Simulation summary

- hydroxylated (-111) face of monoclinic-phase ZrO2 bearing 4.5 bridging OH groups per square nanometer, surface Zr atom (bonded to 7 O, and to Cl of the adsorbate; 1.1 Å below the adsorbate-free surface's top heavy atom) beside reacted Si(nPr)Cl3 (split into C3H7Cl2Si (on O and Zr) and Cl (on Zr)), surface coverage 0.75 nm⁻²: PBEsol ΔSCF on r2SCAN+rVV10 geometries (remark: its lab check passed, but had no case like this; other products may be lower; less sure for a transition metal in a compound) ΔBE(Zr 3d5/2) vs. the substrate peak 0.30 eV